Computed values

O at the (10-11)[1-210] symmetric tilt grain boundary in hcp Ru, substituting for Ru 1.2 Å from the boundary plane, one solute atom per 0.66 nm²; DFT-r2SCAN (remark: this method missed its lab check; the solute relaxes over 1 Å off that site); solute segregation energy, referenced to an interstitial site in bulk Ru (negative values favour segregation) 0.09 eV